Computed values

MgCo4Zn3 intermetallic in P4/mmm
functional: PBEsol
remark: doubtful: it relaxed to a cell whose proportions differ from the given one's by over 8%
mean density of states in a window of roughly ±0.2 eV centred on EF: 1.523 states/eV per atom
spin polarization near EF: -78.20 %
max. atomic spin moment ms: 1.140 μ_B

YTi2S4I in P4/mmm, biaxial ε∥ = -2%, (001) plane
functional: PBEsol
mean density of states in a window of roughly ±0.2 eV centred on EF: 0.507 states/eV per atom
strain-induced change in total energy: 15.34 meV atom⁻¹
average in-plane stress (tensile positive): -4.987 GPa